amorphous InGaZnO4 of low density (4.75 g/cm³), O atom (bonded to 1 In and 2 Zn at 1.87 to 2.05 Å), defect-free, quenched sample 2
functional: LAK on r2SCAN geometries
remark: such values missed their lab check; a learned potential made the glass
quadrupole coupling C_Q of ¹⁷O: 5.73 MHz